Computed values

According to HSE06-D3(BJ)//r2SCAN+rVV10, MoCl5 adsorbed on a full inhibitor layer of (dimethylamino)trimethylsilane (bound by SiMe3(NMe2) + F* → C2H6N* + SiC3H9F; 2.5 per nm²) on non-crystalline HfO2 with an areal fluorine density of 6.7 atoms nm⁻² (1.19 nm² supercell) (remark: not checked against measurements; one patch of a glass that a learned potential made; the slab has a lower form) has a molecular adsorption energy (negative if bound) of -1.22 eV.

According to transition-state theory on optB88-vdW//r2SCAN+rVV10, tetrakis(dimethylamido)hafnium adsorbed on a full inhibitor layer of butanethiol (bound by BuSH → C4H9S* + ½ H2; 5.0 per nm²), less one molecule per cell, on Mo(110)-(2×1)-O (0.5 ML, threefold hollow sites) (at a gas pressure of 10 Pa, in a 1.82 nm² simulation cell) (remark: not checked against measurements; the reference layer relaxed to a lower form; with estimated vibrations) has a log10 of the equilibrium fractional coverage by the intact molecule, ignoring reactions (250 °C) of -7.0.

At the optB88-vdW//r2SCAN+rVV10 level, the reaction N-H* + Hf(MeCp)2Me(OMe) → N-Hf(MeCp)2Me* + MeOH (Hf(MeCp)2Me(OMe) = methoxo(methyl)bis(methylcyclopentadienyl)hafnium) on F/NH-terminated amorphous Si3N4 (4.3 F nm⁻², 4.3 NH nm⁻²) (1.16 nm² supercell) (remark: r2SCAN+rVV10 missed its lab check on barriers; its edge-sharing tetrahedra may be unusually reactive; one patch of a glass that a learned potential made; the slab has a lower form) shows an activation barrier (from the adsorbed state) of 1.20 eV and a transition-state energy (relative to the separated reactants) of -0.01 eV.

According to optB88-vdW//r2SCAN+rVV10, H2 adsorbed on methylated amorphous SiO2 (a model of SiOCH), with 2.8 Si-CH3 and 1.4 OH per nm², carrying the product of O-H* + Mo(MeCp)(CO)2(NO) → O-Mo(CO)2(NO)* + MeCpH (1.45 nm² supercell) (remark: not checked against measurements; one patch of a glass that a learned potential made; the slab may have a lower form) has a molecular adsorption energy (negative if bound) of 0.00 eV.

According to rev-vdW-DF2//r2SCAN+rVV10, tricarbonyl(trimethylenemethane)ruthenium adsorbed on a full inhibitor layer of butylphosphonic acid (bound by BuPO3H2 → PC4H10O3* + H*; 2.8 per nm²) on wurtzite CoO(0001) with 5.7 bridging OH per nm² (a model of cobalt's native oxide) (1.40 nm² cell) (remark: not checked against measurements; this method nearly closes the oxide's gap) has a molecular adsorption energy (negative if bound) of -0.52 eV.

According to transition-state theory on optB88-vdW//r2SCAN+rVV10, the reaction [C5HF6O2]* + Mo(CO)6 → [C5HF6O2]Mo(CO)5* + CO at a full inhibitor layer of hexafluoroacetylacetone (enol) (bound by Hhfac → C5HO2F6* + ½ H2; 2.8 per nm²), less one molecule per cell, on bare TiN(100) (1.78 nm² cell, gas at 10 Pa) (remark: not checked against measurements; from a constrained structure, not a true saddle; its electronic state is in doubt; with estimated vibrations) has a log10 of the rate constant of the reaction from the adsorbed state in s⁻¹ (250 °C) of -16.3.

According to transition-state theory on r2SCAN+rVV10, the reaction [C5H14NSi]* + Hf(NMe2)4 → NMe2* + [C5H14NSi]Hf(NMe2)3* (Hf(NMe2)4 = tetrakis(dimethylamido)hafnium) at a full inhibitor layer of (dimethylamino)trimethylsilane (bound by SiMe3(NMe2) → SiC5H14N* + ½ H2; 1.9 per nm²) on bare iridium(111) (at a gas pressure of 10 Pa, in a 1.59 nm² simulation cell) (remark: not checked against measurements; the product can fall back, so it assumes a further step that takes 1 s; with estimated vibrations) has a log10 of the net rate per site in s⁻¹, ignoring competing reactions (150 °C) of -28.1, a log10 of the net rate per site in s⁻¹, ignoring competing reactions (250 °C) of -26.8 and a log10 of the net rate per site in s⁻¹, ignoring competing reactions (350 °C) of -25.8.

At the r2SCAN+rVV10 level, the reaction [C6H12BO2]* + MoCl5 → Cl* + [C6H12BO2]MoCl4* at a full inhibitor layer of pinacolborane (bound by HBpin → BC6H12O2* + ½ H2; 2.7 per nm²) on bare tungsten(110) (1.48 nm² supercell) (remark: not checked against measurements; other bonds change too) shows a reaction energy (from the separated reactants to the adsorbed products) of -4.78 eV.

At the HSE06-D3(BJ)//r2SCAN+rVV10 level, the reaction Hf(NMe2)4 → Hf(NMe2)3* + NMe2* (Hf(NMe2)4 = tetrakis(dimethylamido)hafnium) at a full inhibitor layer of 3-hexyne (bound by hexyne + H* → C6H11*; 2.7 per nm²), less one molecule per cell, on OH-terminated a-MoO3 (4.1 OH/nm²) as a model for molybdenum native oxide (1.46 nm² supercell) (remark: not checked against measurements; a surface atom is drawn up, over an unknown barrier; from a constrained structure, not a true saddle; one patch of a glass that a learned potential made) shows a transition-state energy (relative to the separated reactants) of -0.65 eV and a shift of the transition-state energy by the inhibitor (inhibited less uninhibited surface, each at its best site) of 0.16 eV.

According to rev-vdW-DF2//r2SCAN+rVV10, the reaction HfCl4 → HfCl3* + Cl* at a full inhibitor layer of 1-hexene (bound by BuCHCH2 → C6H11* + ½ H2; 4.4 per nm²), less one molecule per cell, on bare ruthenium(0001) (1.57 nm² supercell) (remark: not checked against measurements; the inhibitors move aside, over an unknown barrier; the top may be a constrained point on the way into the layer) has a transition-state energy (relative to the separated reactants) of 0.02 eV and a shift of the transition-state energy by the inhibitor (inhibited less uninhibited surface, each at its best site) of 2.35 eV.

According to HSE06-D3(BJ)//r2SCAN+rVV10, the reaction O-[C6H11]* + Hf(NMe2)4 → O-Hf(NMe2)3* + [C6H11]NMe2 (Hf(NMe2)4 = tetrakis(dimethylamido)hafnium) at a full inhibitor layer of 3-hexyne (bound by hexyne + H* → C6H11*; 2.7 per nm²) on amorphous WO3 slab with a surface OH density of 4.1 per nm², modeling the native oxide on tungsten (1.46 nm² supercell) (remark: not checked against measurements; a surface atom is drawn up, over an unknown barrier; one patch of a glass that a learned potential made) has a reaction energy (from the separated reactants to the adsorbed products) of -0.13 eV and a reaction energy (from the separated reactants to the separated products) of -0.85 eV.

According to ωB97M-V//r2SCAN+rVV10, the reaction Mo(CO)2(NO)* + H2 → Mo(CO)(NO)(H2)* + CO (with further changes of bonds, with the co-reactant's H-H bond parted) on hydroxylated monoclinic ZrO2(-111), with 4.5 bridging OH per nm², carrying the product of O-H* + Mo(MeCp)(CO)2(NO) → O-Mo(CO)2(NO)* + MeCpH (1.33 nm² supercell) (remark: not checked against measurements; the reference surface relaxed to a lower form) has an activation barrier (from the adsorbed state) of 0.74 eV, a transition-state energy (relative to the separated reactants) of 0.66 eV and a reaction energy (from the separated reactants to the adsorbed products) of 0.58 eV.

According to transition-state theory on rev-vdW-DF2//r2SCAN+rVV10 (no better than guessing on published processes), the initial uptake of RuO4 with no inhibitor on Si(100)-(2×1):Cl with one Cl per dimer atom versus amorphous SiO2 with 4.1 OH nm⁻² (at 10 Pa precursor) (remark: this method missed its lab check on sticking probabilities; first steps on ideal surfaces, not a film's selectivity; one patch of a glass that a learned potential made; the limits are for a further step that takes 1 s or no time; the slab has a lower form; this approach missed its lab check on selectivity; uptake on Cl-terminated Si may be too high) has a lower limit of log10 of the uptake rate on Cl-terminated Si over that on SiO2 (150 °C) of 12.2, a lower limit of log10 of the uptake rate on Cl-terminated Si over that on SiO2 (250 °C) of 10.7, a lower limit of log10 of the uptake rate on Cl-terminated Si over that on SiO2 (350 °C) of 9.6, a upper limit of log10 of the uptake rate on Cl-terminated Si over that on SiO2 (150 °C) of 24.7, a upper limit of log10 of the uptake rate on Cl-terminated Si over that on SiO2 (250 °C) of 23.1 and a upper limit of log10 of the uptake rate on Cl-terminated Si over that on SiO2 (350 °C) of 21.9.

According to transition-state theory on rev-vdW-DF2//r2SCAN+rVV10, the reaction Hf(NMe2)4 → C8H23HfN4* + H* (by C-H scission; Hf(NMe2)4 = tetrakis(dimethylamido)hafnium) at a full inhibitor layer of (dimethylamino)trimethylsilane (bound by SiMe3(NMe2) → SiC5H14N* + ½ H2; 2.0 per nm²) on bare rhodium(111) (at a gas pressure of 10 Pa, in a 0.99 nm² simulation cell) (remark: not checked against measurements; its electronic state is in doubt; r2SCAN+rVV10's magnetism here may be an artefact; with estimated vibrations) has a Arrhenius activation energy of the reaction from the adsorbed state (250 °C) of 0.73 eV, a log10 of the rate constant of the reaction from the adsorbed state in s⁻¹ (250 °C) of 1.5, a log10 of the reverse rate constant in s⁻¹ (250 °C) of 9.2 and a log10 of the reaction probability per collision (250 °C) of -10.4.

According to r2SCAN+rVV10, the reaction Ru(tmm)(CO)3 → Ru(tmm)(CO)2* + CO* (Ru(tmm)(CO)3 = tricarbonyl(trimethylenemethane)ruthenium) at a full inhibitor layer of p-toluidine (bound by toluidine → C7H8N* + ½ H2; 4.0 per nm²) on bare copper(111) (1.48 nm² supercell) (remark: a surface atom is drawn up, over an unknown barrier; an unconfirmed saddle; the inhibitors move aside, over an unknown barrier) has a Bader charge of the reacting Ru atom at the transition state of 0.80 e and a Bader charge of the reacting C atom at the transition state of 0.76 e.

At the HSE06-D3(BJ)//r2SCAN+rVV10 level, the reaction C8H17S* + H2 → OctSH + H* at a full inhibitor layer of 1-octanethiol (bound by OctSH + OH* → C8H17S* + H2O; 4.5 per nm²) on amorphous Al2O3 with 7.2 OH per nm² (1.11 nm² cell) (remark: r2SCAN+rVV10 missed its lab check on layers' densities and losses; one patch of a glass that a learned potential made; the slab has a lower form) shows an activation barrier (from the adsorbed state) of 1.49 eV, a transition-state energy (relative to the separated reactants) of 1.43 eV, a reaction energy (from the separated reactants to the adsorbed products) of 0.75 eV, a reaction energy (from the separated reactants to the separated products) of 1.68 eV and a desorption energy of the gaseous product of 0.94 eV.

According to transition-state theory on optB88-vdW//r2SCAN+rVV10, MoO2Cl2 adsorbed on H-passivated Si(100)-2×1 with each dimer atom bonded to one H (at a gas pressure of 10 Pa, in a 1.18 nm² simulation cell) (remark: not checked against measurements; a lower, reacted state exists) has a log10 of the equilibrium fractional coverage by the intact molecule, ignoring reactions (250 °C) of -8.3.

At the transition-state theory on optB88-vdW//r2SCAN+rVV10 level, H2 adsorbed on amorphous TiO2 with 4.1 OH per nm², carrying the product of O-H* + Ru(C6H6)(chd) → O-Ru(C6H6)(chd·H)* (1.46 nm² cell) (remark: not checked against measurements; one patch of a glass that a learned potential made) shows a Arrhenius activation energy of molecular desorption (250 °C) of 0.04 eV, a log10 of the rate constant of molecular desorption in s⁻¹ (150 °C) of 12.5, a log10 of the rate constant of molecular desorption in s⁻¹ (250 °C) of 12.6, a log10 of the rate constant of molecular desorption in s⁻¹ (350 °C) of 12.6 and a log10 of the rate constant of molecular desorption in s⁻¹ (450 °C) of 12.6.

At the transition-state theory on optB88-vdW//r2SCAN+rVV10 level, the reaction Ge-H* + Ru(EtCp)2 → Ge-Ru(EtCp)* + EtCpH (Ru(EtCp)2 = bis(ethylcyclopentadienyl)ruthenium) at a full inhibitor layer of (dimethylamino)trimethylsilane (bound by SiMe3(NMe2) + H* → SiC3H9* + C2H7N; 3.3 per nm²), less one molecule per cell, on Si0.5Ge0.5(100) with OH on the Si end and H on the Ge end of each dimer, placed on alternate sides of the row (at a gas pressure of 10 Pa, in a 1.22 nm² simulation cell) (remark: not checked against measurements; a higher saddle may lie on the way; from a constrained structure, not a true saddle; one random arrangement of the alloy; the separated products may be too high; with estimated vibrations) shows a log10 of the net rate per site in s⁻¹, ignoring competing reactions (150 °C) of -30.8, a log10 of the net rate per site in s⁻¹, ignoring competing reactions (250 °C) of -25.0 and a log10 of the net rate per site in s⁻¹, ignoring competing reactions (350 °C) of -21.1.